Calculations on hcp Y [P6<sub>3</sub>/mmc] with rev-vdW-DF2 yield a near-Fermi-level density of states (DOS, window half-width ≈ 0.2 eV) of 1.951 states/eV per atom and an average electron speed at the Fermi level of 2.578 10⁵ m/s. Calculations on a sheet of InSbSe3 [R3m] (1 layer) with LDA (remark: doubtful) yield an ionization potential (IP) of 5.9 eV.